First-principles data

## a-HfO2 slab with 6.7 surface OH per nm², reaction O-H* + HfCp2Me2 → O-Hf(C5H5)2Me* + CH4 (HfCp2Me2 = bis(cyclopentadienyl)dimethylhafnium) at a full inhibitor layer of bis(dimethylamino)dimethylsilane (bound by SiMe2(NMe2)2 + H* → SiC4H12N* + C2H7N; 1.7 per nm²), 1.19 nm² cell, gas at 10 Pa
transition-state theory on ωB97M-V//r2SCAN+rVV10 results
remark: not checked against measurements; one patch of a glass that a learned potential made; with estimated vibrations
Arrhenius parameter E_a for the rate constant from the adsorbed state at 250 °C: 1.99 eV
log10 of the forward rate constant from the adsorbed state (s⁻¹) at 250 °C: -7.9
log10 of the back-reaction rate constant in s⁻¹ at 250 °C: -9.1
log10 of the reactive sticking coefficient at 250 °C: -19.5

## beta-Si3N4, Pt-for-Si substitution (Pt_Si), charge +1, spin 1/2, about Cs symmetry, nucleus: N with 2 Si at 1.76 Å and 1 Pt at 2.00 Å, 2.0 Å from the atom with the most spin
DD-PBE0 on HSE06 geometries results
¹⁴N isotropic hyperfine coupling constant: 2.57 MHz
axial part b of the ¹⁴N hyperfine interaction (A∥ = a_iso + 2b): 5.64 MHz
C_Q(¹⁴N): 4.09 MHz
N↑ − N↓ in the atom's Voronoi cell: 0.094 electrons

## (Ca, Sn)-codoped w-GaN with Ca on 8.33% and Sn on 8.33% of cation sites, stress-free, one quasi-random Ga40Ca4Sn4N48 cell
r²SCAN results
remark: not checked against measurements
lattice constant a: 3.260 Å
c-axis length: 5.270 Å

## SiCl4 on the 2×1 Si(100) surface, each dimer half OH- and half H-terminated, with the OH ends all on one side of the row, coverage 0.85 per nm², intact
r2SCAN+rVV10 results
substrate deformation energy E_def,sub: 0.02 eV
adsorbate strain energy (distortion/interaction analysis): 0.00 eV
E_int between the deformed adsorbate and surface: -0.38 eV
nonlocal dispersion component of E_ads: -0.26 eV
ΔE_ZPE on adsorption: 0.01 eV
harmonic wavenumber of the highest-frequency adsorbate mode: 611 cm^-1